Calculated properties

r2SCAN run on Ti6Fe5Al in Immm, #71, at 12 GPa finished: distance from iron to the furthest atom in its first coordination sphere = 2.935 Å, relative volume change = -5.550 %